We ran rev-vdW-DF2 on H2 adsorbed on Rh(111) precovered with 7.0 Cl per nm² (1.01 nm² cell) (remark: a rough estimate, and no saddle) and found that its penetration barrier through the adlayer, relative to the gas-phase molecule is 0.22 eV.
When Al(CH3CH(CH2)CH3)3 adsorbed on Al/Ni-terminated NiAl(110) precovered with 7.3 CO per nm² (lateral cell area: 1.64 nm²) is calculated with rev-vdW-DF2 (remark: a rough estimate, and no saddle), the penetration barrier through the adlayer, relative to the gas-phase molecule is 0.27 eV.
We ran r2SCAN+rVV10//rev-vdW-DF2 on SiH4 adsorbed on Si-terminated C54-TiSi2(111) precovered with 3.7 N(CH3)2 per nm² (1.36 nm² cell) (remark: a rough estimate, and no saddle) and found that its penetration barrier through the adlayer, relative to the gas-phase molecule is 0.19 eV.
We ran rev-vdW-DF2 on Al(CH3)2Cl(ads) on θ-CuAl2(001) (Al-term., 6.8 CH3/nm² preadsorbed) (lateral cell area: 1.46 nm²) (remark: a rough estimate, and no saddle) and found that its penetration barrier through the adlayer, relative to the gas-phase molecule is 0.18 eV.
When Ir(acac)(CO)2 adsorbed on Ir(111) precovered with 2.5 acac per nm² (1.61 nm² cell, acac: acetylacetonate) is calculated with RPBE//rev-vdW-DF2 (remark: a rough estimate, and no saddle; the path's top lies elsewhere), the penetration barrier through the adlayer, relative to the gas-phase molecule is 4.06 eV.
We ran optB88-vdW//rev-vdW-DF2 on adsorbed Si2H6 on Si-terminated TaSi2(10-12) carrying 6.5 pre-adsorbed I per nm² (lateral cell area: 1.53 nm²) (remark: the search may have missed a lower arrangement of the layer; a rough estimate, and no saddle; the path's top lies elsewhere) and found that its penetration barrier through the adlayer, relative to the gas-phase molecule is 1.12 eV.
When IrH(PF3)4 adsorbed on Si-terminated IrSi(011) (axes b < a < c) precovered with 5.1 Cl per nm² (lateral cell area: 1.57 nm²) is calculated with rev-vdW-DF2 (remark: a rough estimate, and no saddle), the penetration barrier through the adlayer, relative to the gas-phase molecule is 0.57 eV.